DFT results

Crystal; Symmetry; Functional; Worst-axis ρ_0λ [×10⁻¹⁶ Ω m²]
Pt3Cu6Au; P21/m; r2SCAN; 13.9